Computed values

Q: What does DFT-PBEsol give for Ir2Co3 (I4/mmm)?
A: The E_form is 0.05 eV/atom.

Q: What does DFT-HSE06 give for IrRuGaTi (R-3m, No. 166) (2 + 2 superlattice) (remark: doubtful)?
A: The effective mass of electrons is 0.43 m₀.

Task: estimate the SG4 result for AgCa2N (Cmcm, No. 63).
Answer: cell volume per atom 19.8 Å3/atom

Task: estimate the SCAN+rVV10 result for Cd5ZnSe2Te4 (P3m1, No. 156).
Answer: harmonic mean of the directional hole effective masses 0.230 m₀